Computed values

Crystal	Symmetry	Theory	Bulk elastic modulus [GPa]
CeThO4	R-3m, No. 166	PBEsol	196